{"compound": "RuCo4Si5", "space_group": "P4/mmm, #123", "method": "DFT-PBEsol", "remark": "without LO-TO splitting", "top zone-centre optical mode [cm⁻¹]": 459}
{"compound": "Li2IrSi3", "space_group": "P63/mmc, #194", "method": "DFT-PBEsol", "remark": "without LO-TO splitting", "top zone-centre optical mode [cm⁻¹]": 539}
{"compound": "Ba4In2O", "space_group": "I41/amd", "method": "SevenNet-0 (machine-learned potential)", "remark": "doubtful: it relaxed to a cell whose proportions differ from the given one's by over 8%; without LO-TO splitting", "top zone-centre optical mode [cm⁻¹]": 206}
{"compound": "CsRbCaCl4", "space_group": "I4mm, #107", "method": "DFT-PBEsol", "remark": "without LO-TO splitting", "top zone-centre optical mode [cm⁻¹]": 295}
{"compound": "Nb3MoAl2C2", "space_group": "P3m1, #156", "method": "DFT-PBEsol", "remark": "without LO-TO splitting", "top zone-centre optical mode [cm⁻¹]": 657}
{"compound": "Ru2CuAl3", "space_group": "Cmmm, #65", "method": "DFT-PBEsol", "remark": "without LO-TO splitting", "top zone-centre optical mode [cm⁻¹]": 391}
{"compound": "CaZnP", "space_group": "C2/m", "method": "N12", "remark": "without LO-TO splitting", "top zone-centre optical mode [cm⁻¹]": 298}
{"compound": "Zr4PtCu", "space_group": "I422, #97", "method": "EAM (force field)", "remark": "without LO-TO splitting", "top zone-centre optical mode [cm⁻¹]": 226}